DFT results

According to PBE0, AlGa3P4 [P-43m] (remark: doubtful: it includes the strain energy of another functional's geometry) has an AlP–GaP mixing energy (F$\bar{4}$3m endmembers as reference) of 2.048 meV/atom.